DFT results

Q: What does ωB97M-V without VV10//ωB97X-D3(BJ) give for gaseous WCl5(thf) (name: pentachloro(tetrahydrofuran)tungsten)?
A: The dipole moment μ is 6.95 D.

Task: estimate the ωB97M-V without VV10//ωB97X-D3(BJ) result for gaseous Ni(vtms)(CO)3 (name: tricarbonyl(vinyltrimethylsilane)nickel).
Answer: dipole moment μ 1.69 D